Calculations on YAlO3 (100) [Pnma] grown on HfO2 (100) [P42/nmc] with r2SCAN+rVV10 with HSE06 band edges yield a valence-band offset (YAlO3 minus HfO2) of -1.32 eV and a conduction-band offset (YAlO3 minus HfO2) of -0.272 eV.
With r2SCAN+rVV10 with HSE06 band edges, we obtain for CaHBr (001) [P4/nmm] grown on PbS (100) [Fm-3m] a valence-band offset (CaHBr minus PbS) of -2.92 eV and a conduction-band offset (CaHBr minus PbS) of 1.79 eV.
Calculations on BaS (100) [Fm-3m] grown on Ba2NF (10-14) [R-3m] with r2SCAN+rVV10 with HSE06 band edges yield a valence-band offset (BaS minus Ba2NF) of -1.64 eV and a conduction-band offset (BaS minus Ba2NF) of -0.413 eV.
Calculations on SiO2 (001) [P41212] grown on BeSe (110) [F-43m] with r2SCAN+rVV10 with HSE06 band edges yield a valence-band offset (SiO2 minus BeSe) of -2.98 eV and a conduction-band offset (SiO2 minus BeSe) of 1.24 eV.